{"formula": "(10-10)-oriented LaRh₂NiGa₄ surface", "sg": "R-3m", "case": "6.0 Å film", "xc": "DFT-PBEsol", "density of states within about 0.2 eV of the Fermi energy [states/eV per atom]": 0.729}
{"formula": "(0001)-oriented Ni₃Au₂In₂ surface", "sg": "R-3m", "case": "13.3 Å film", "xc": "HSEsol", "density of states within about 0.2 eV of the Fermi energy [states/eV per atom]": 0.370}
{"formula": "Pd6ZnIn5", "sg": "C2/m", "case": "(010) surface, 13.7 Å film", "xc": "r²SCAN+SOC", "remark": "doubtful: the k-mesh, or the interpolation on it, may be too coarse", "density of states within about 0.2 eV of the Fermi energy [states/eV per atom]": 0.390}
{"formula": "Au5Ag2", "sg": "C2/c", "case": "(001) surface, 11.2 Å film", "xc": "r²SCAN+SOC", "density of states within about 0.2 eV of the Fermi energy [states/eV per atom]": 0.280}
{"formula": "Y2FeGa6", "case": "(111) film, about 15 Å thick (on the ordered crystal's own axes)", "xc": "DFT (r2SCAN)", "density of states within about 0.2 eV of the Fermi energy [states/eV per atom]": 0.311, "spin polarization near the Fermi level [%]": -6.08, "maximum atom-resolved spin moment [Bohr magnetons]": 2.466}
{"formula": "PdPtGe", "sg": "P3m1", "case": "(11-20) surface, 8.1 Å film", "xc": "DFT-PBEsol", "remark": "doubtful", "density of states within about 0.2 eV of the Fermi energy [states/eV per atom]": 0.539}
{"formula": "HfTaSi", "sg": "P4/nmm", "case": "(100) surface, 5.7 Å film", "xc": "DFT (r2SCAN)", "density of states within about 0.2 eV of the Fermi energy [states/eV per atom]": 0.925}
{"formula": "La₃Pt₂Si₄", "sg": "C2/m", "xc": "hybrid DFT (HSE06)", "density of states within about 0.2 eV of the Fermi energy [states/eV per atom]": 0.398}
{"formula": "(110)-oriented Y₂ZnIn surface", "sg": "Fm-3m", "case": "5.1 Å film", "xc": "DFT-PBEsol", "density of states within about 0.2 eV of the Fermi energy [states/eV per atom]": 1.070}
{"formula": "Zr₂WGe₂", "sg": "P4/mbm", "xc": "DFT (r2SCAN)", "density of states within about 0.2 eV of the Fermi energy [states/eV per atom]": 0.280}
{"formula": "Co2Pt2NiAl", "sg": "C2/m", "case": "(010) surface, 3.7 Å film", "xc": "DFT (r2SCAN)", "density of states within about 0.2 eV of the Fermi energy [states/eV per atom]": 0.858, "spin polarization near the Fermi level [%]": -61.90, "maximum atom-resolved spin moment [Bohr magnetons]": 2.064}
{"formula": "CaMnSb2", "sg": "P4/nmm", "case": "(100) surface, 4.3 Å film", "xc": "HISS", "remark": "not the ground state", "density of states within about 0.2 eV of the Fermi energy [states/eV per atom]": 0.118, "maximum atom-resolved spin moment [Bohr magnetons]": 4.473}
{"formula": "BaRh₂Zn", "sg": "R3m", "xc": "MS-B86bl", "density of states within about 0.2 eV of the Fermi energy [states/eV per atom]": 0.963, "mean carrier speed at the Fermi energy [10⁵ m/s]": 2.038}
{"formula": "NiTeS", "sg": "P3m1", "xc": "HSE06+D3(BJ)", "density of states within about 0.2 eV of the Fermi energy [states/eV per atom]": 0.310, "mean carrier speed at the Fermi energy [10⁵ m/s]": 5.986}
{"formula": "(101)-oriented Zr₅VRu₄ surface", "sg": "P4/mmm", "case": "12.7 Å film", "xc": "hybrid DFT (HSE06)", "density of states within about 0.2 eV of the Fermi energy [states/eV per atom]": 0.283, "maximum atom-resolved spin moment [Bohr magnetons]": 2.706}
{"formula": "BaIn₃Bi", "case": "(100)-cut slab, about 7 Å thick, with Ga for the outermost In", "xc": "DFT (r2SCAN)", "density of states within about 0.2 eV of the Fermi energy [states/eV per atom]": 0.415}
{"formula": "Pt₂AgB", "sg": "R3m", "xc": "HISS", "density of states within about 0.2 eV of the Fermi energy [states/eV per atom]": 0.172, "mean carrier speed at the Fermi energy [10⁵ m/s]": 9.068}
{"formula": "(010)-oriented CaLaNiCu surface", "sg": "Amm2", "case": "7.9 Å film", "xc": "rev-vdW-DF2", "density of states within about 0.2 eV of the Fermi energy [states/eV per atom]": 0.908}
{"formula": "Au5Zn4Ge", "sg": "P4/mmm", "case": "(110) surface, 6.8 Å film", "xc": "optPBE-vdW", "density of states within about 0.2 eV of the Fermi energy [states/eV per atom]": 0.383}
{"formula": "(010)-oriented Y₆BiSe₅ surface", "sg": "C2/m", "case": "18.4 Å film", "xc": "BEEF-vdW", "density of states within about 0.2 eV of the Fermi energy [states/eV per atom]": 0.506}
{"formula": "Hf5Pd3", "sg": "P4/mmm", "case": "(110) surface, 11.4 Å film", "xc": "rev-vdW-DF2", "density of states within about 0.2 eV of the Fermi energy [states/eV per atom]": 0.944}
{"formula": "HfGeTe", "case": "(100)-cut slab, about 10 Å thick, with Pb for the outermost Ge", "xc": "HSEsol+SOC", "density of states within about 0.2 eV of the Fermi energy [states/eV per atom]": 0.239}
{"formula": "Ti₅In₄", "sg": "I4/mmm", "xc": "DFT (LDA)", "density of states within about 0.2 eV of the Fermi energy [states/eV per atom]": 0.822}
{"formula": "PdGa₃", "case": "(100)-cut slab, about 8 Å thick, with Si for the outermost Ga", "xc": "DFT (r2SCAN)", "remark": "doubtful", "density of states within about 0.2 eV of the Fermi energy [states/eV per atom]": 0.288}